| formula | symmetry | system | functional | remark | result |
|---|---|---|---|---|---|
| rubidium potassium gold phosphide (RbK₄AuP₂) | R-3m | - | MACE-MPA-0+D3(BJ) (machine-learned potential) | - | elastic constant C44 3.15 GPa; Poisson's ratio (Hill average) 0.351; longitudinal speed of sound in a polycrystal 3.103 km/s; transverse speed of sound in a polycrystal 1.488 km/s; elastic Debye temperature 162.4 K |
| Hf-Au compound HfAu₂ | I4/mmm | - | WC | - | density of states within about 0.2 eV of the Fermi level 0.504 states/eV per atom; mean Fermi velocity 3.140 10⁵ m/s |
| lithium gold hydride (LiAuH₂) | R-3m | -3% [0001] uniaxial strain | optB88-vdW | - | volume 11 Å³ per atom |
| lithium thallium aluminum selenide (Li₂TlAlSe₄) | I-4 | (001) biaxial strain, ε = -2% | PBEsol | - | energy relative to the unstrained cell 2.127 meV/atom; mean in-plane stress, positive in tension -0.707 GPa |
| LaAlO3 | P21/m | - | PET-OMAD-S (machine-learned potential) | doubtful: it relaxed to a cell whose proportions differ from the given one's by over 8%; without LO-TO splitting | highest zone-center phonon 699 cm⁻¹ |
| B6N5Sb | Pmm2 | - | SCAN | - | density of states within about 0.4 eV of the Fermi level 0.103 states/eV per atom |
| Hg4SSe3 | P-4m2 | - | LAK | doubtful: it includes the strain energy of another functional's geometry | formation energy 0.0 eV per atom |
| RbTlHfF6 | P312 | - | HSE06 | - | computed smallest direct gap 6.309 eV |